Compound, Space group, Method, Result
Sn₂Au₂Ca, No. 129, r²SCAN, volume-normalized absorption cross section of a small nanosphere in water (400–700 nm) 18 μm²/μm³; volume-normalized absorption cross section of a small nanosphere in water (700–1350 nm) 6.6 μm²/μm³
Li₂PbO₆H₆, No. 14, r²SCAN, principal EFG component Vzz at the Li site 0.112 ×10²¹ V/m²; asymmetry parameter of the electric field gradient at Li 0.63; magnitude of the Li quadrupole coupling constant 0.108 MHz; highest NQR transition frequency for Li 0.058 MHz; principal EFG component Vzz at the Pb site 9.37 ×10²¹ V/m²; asymmetry parameter of the electric field gradient at Pb 0.40